DFT results

Zn2NiTeO6 (space group C2/c) was studied in r2SCAN+U, where its Curie–Weiss temperature equals 26 K.
Within r2SCAN meta-GGA, Pa2VO6 (space group Pnnm) is found to have a Curie–Weiss temperature of 20 K.
Within r2SCAN meta-GGA, SnGeMoO6 (space group P42nm) is found to have a Curie–Weiss temperature of -73 K.
Within r2SCAN+U, CoInGaO4 (space group Imma) is found to have a Curie–Weiss temperature of -20 K.
CsCrF4 (space group P-62m) was studied in r2SCAN+U, where its Curie–Weiss temperature equals -77 K. In experiments on CsCrF4 (P-62m), the Curie-Weiss temperature is -104 K (magnetic susceptibility).
Within r2SCAN+U, K2Mn3(HPO3)4 (space group R-3m) is found to have a Curie–Weiss temperature of -69 K.
K3NaPd2F9 (space group P-3m1) was studied in r2SCAN meta-GGA, where its Curie–Weiss temperature equals -35 K.
Gd3NbO7 (space group C2221) was studied in r2SCAN meta-GGA, where its Curie–Weiss temperature equals -16 K.
Within r2SCAN+U, NaBa2Ni3O6 (space group C2/m) is found to have a Curie–Weiss temperature of 6.2 K.
Within r2SCAN+U, Cr3BO6 (space group Pnma) is found to have a Curie–Weiss temperature of -112 K.
C30H26Cu3N4O10 (space group P-1) was studied in r2SCAN+rVV10, where its Curie–Weiss temperature equals -87 K.
Ca2ZrMoO6 (space group P21/c) was studied in r2SCAN+U, where its Curie–Weiss temperature equals -10 K.
Within r2SCAN+rVV10, V2P4S13 (space group P-1) is found to have a Curie–Weiss temperature of 46 K.
Fe6OF11 (space group Cm) was studied in r2SCAN+U, where its Curie–Weiss temperature equals -261 K.
Na2RaFeV2O8 (space group C2/m) was studied in r2SCAN+U, where its Curie–Weiss temperature equals 4.3 K.
Mo2(PO4)3 (space group P-1) was studied in r2SCAN+U, where its Curie–Weiss temperature equals 11 K.
Ti6CrBi2 (space group P-62m) was studied in r2SCAN meta-GGA (remark: With all its spins parallel, the crystal lies 56 meV per spin above this order in r2SCAN, which is far more than in the model. So its spins don't follow the model, and none of these values can be relied on), where its Curie–Weiss temperature equals 108 K.
Ni2Cu3 (space group R-3m) was studied in r2SCAN meta-GGA, where its Curie–Weiss temperature equals 153 K.
Ba2MnB6O12 (space group R-3) was studied in r2SCAN+U, where its Curie–Weiss temperature equals -0.64 K.
Within r2SCAN+U, LiBaFeF6 (space group P312) is found to have a Curie–Weiss temperature of -1.3 K.
Within r2SCAN+U+rVV10, K3Na3CoBr8 (space group R-3m) is found to have a Curie–Weiss temperature of -2.9 K.
RbKTcCl6 (space group P-31c) was studied in r2SCAN+rVV10, where its Curie–Weiss temperature equals -8.0 K.
Within r2SCAN+U, TlNiCl3 (space group P63/mmc) is found to have a Curie–Weiss temperature of -31 K.
SrCo2GeAs (space group I4mm) was studied in r2SCAN meta-GGA (remark: With all its spins parallel, the crystal lies 7.8 meV per spin above this order in r2SCAN, which is far less than in the model. So its spins don't follow the model, and none of these values can be relied on), where its Curie–Weiss temperature equals -270 K.